Calculated properties

1. ZnO in R3m, rhombohedral: r²SCAN average Bader volume per Zn atom 10.5 Å^3, average Bader volume per O atom 13.1 Å^3
2. K5ScO4 in Pmmn, orthorhombic: HSE06 theoretical minimum direct band gap 3.62 eV, theoretical band gap with SOC 3.62 eV
3. C4H14Cl2N2O in C2/c: r2SCAN+rVV10 n-type DOS effective mass 0.76 m_0, effective density of states in the conduction band at 300 K 1.7e+19 cm^-3, energy distance from the lowest conduction band to the next 0.45 eV, m_h* 14 m_0, hole density-of-states effective mass 16 m_0, effective density of states at the valence band edge at 300 K 1.6e+21 cm^-3
4. Zr2Ti2Co2In5 in P2/m, monoclinic: r²SCAN g(E_F) 0.35 per eV per atom
5. CaCoGa3 in C2/m, monoclinic: r²SCAN magnetisation μ_0M 0.11 T, spin polarization of the density of states at the Fermi level 20 %
6. Pd9InAl2 in P4/mmm, tetragonal: r²SCAN n(Pd 4d) per atom summed over filled states 9.3, mean energy of the filled palladium 4d states measured from the Fermi level -2.73 eV, n(In 5s) per atom summed over filled states 1.1, mean energy of the filled indium 5s states measured from the Fermi level -5.89 eV, n(In 5p) per atom summed over filled states 1.9, mean energy of the filled indium 5p states measured from the Fermi level -3.65 eV
7. C26H31N3O6 in P1: r2SCAN+rVV10 hole effective mass along a direction 15° from [110] 13 m_0, hole effective mass at 15 degrees from the direction perpendicular to the ab plane 15 m_0
8. antiperovskite Fe3SnC in Pm-3m, cubic: r²SCAN magnitude of the Fe spin magnetic moment with spin-orbit coupling 2.20 μB
9. Mg2SnVO6 in P1, triclinic: r2SCAN+U average Bader volume per Mg atom 4.6 Å^3, average Bader volume per Sn atom 10.1 Å^3, average Bader volume per V atom 7.0 Å^3, average Bader volume per O atom 13.1 Å^3
10. C15H19ClN2OS in P-1, triclinic: r2SCAN+rVV10 E above hull 174 meV atom⁻¹, cohesive energy (E_coh) 4.68 eV/atom, density 1.39 g/cm^3
11. Ca2PdIn in R3m, rhombohedral: r2SCAN+rVV10 mean net atomic charge of Ca from Bader analysis 1.27 e, mean net atomic charge of Pd from Bader analysis -1.59 e, mean net atomic charge of In from Bader analysis -0.94 e
12. Ca3La3Ge4 in Amm2, orthorhombic: r²SCAN bare intraband plasma frequency ħω_p 1.58 eV, lowest of the three principal unscreened plasma energies 0.97 eV, lowest plasmon energy 12.95 eV, opaque-surface solar absorptance α_sol 54 %, T_lum (film thickness 10 nm) 26 %, width of the photon-energy range with hyperbolic dispersion 0.00 eV
13. Ca3Ni in Cmcm, orthorhombic: r2SCAN+rVV10 width of the photon-energy range with hyperbolic dispersion 0.00 eV, mean imaginary dielectric constant ε₂ due to interband transitions at wavelengths of 800 to 2500 nm 34
14. SrCu2In5 in Immm, orthorhombic: r²SCAN average volume per atom 22.9 A^3/atom
15. Ca10Al3Ti4Ta3Si10O50 in P-1, triclinic: HSE06 theoretical energy band gap 4.62 eV
16. Ba10Bi4O3 in I4/mmm, tetragonal: HSE06 theoretical band gap with SOC 0.00 eV
17. CaTi4Rh5 in P4/mmm, tetragonal: r²SCAN bare intraband plasma frequency ħω_p 3.19 eV, lowest of the three principal unscreened plasma energies 1.71 eV, lowest plasmon energy 10.75 eV, opaque-surface solar absorptance α_sol 45 %, T_lum (film thickness 10 nm) 28 %, width of the photon-energy range with hyperbolic dispersion 0.00 eV
18. Ti4MnBe3 in P4/mmm, tetragonal: r²SCAN ρ × λ (worst axis) 67.0 ×10⁻¹⁶ Ω m²
19. Ta2WFe in P4/mmm, tetragonal: r²SCAN average volume per atom 15.7 A^3/atom
20. MnV5O12 in C2, monoclinic: r2SCAN+U shifted to the HSE06 gap n(0) 2.72, high-frequency dielectric constant 7.37, optical constant n at 589 nm 1.78, Δn (long-wavelength limit) 0.414, birefringence at a wavelength of 589 nm 0.386, lowest photon energy with direct absorption coefficient α_dir ≥ 1 μm⁻¹ 1.04 eV
21. Cr2VMoO6 in R3, rhombohedral: r2SCAN+U magnetic moment 0.10 μB per atom
22. Ag5Al4 in P-1, triclinic: r²SCAN width of the photon-energy range with hyperbolic dispersion 0.00 eV, mean imaginary dielectric constant ε₂ due to interband transitions at wavelengths of 800 to 2500 nm 39
23. Ru2OF5 in P3121, trigonal: r²SCAN n(Ru 4d) per atom summed over filled states 5.9, centre of gravity of the occupied Ru 4d states with respect to the top of the valence band -2.86 eV, n(O 2p) per atom summed over filled states 4.5, centre of gravity of the occupied O 2p states with respect to the top of the valence band -5.52 eV, n(F 2p) per atom summed over filled states 5.5, centre of gravity of the occupied F 2p states with respect to the top of the valence band -5.61 eV
24. Cs2PdAuBr6 in I4/mmm, tetragonal: r2SCAN+rVV10 T_lum (film thickness 10 nm) 75 %, width of the photon-energy range with hyperbolic dispersion 0.33 eV, mean imaginary dielectric constant ε₂ due to interband transitions at wavelengths of 800 to 2500 nm 7.0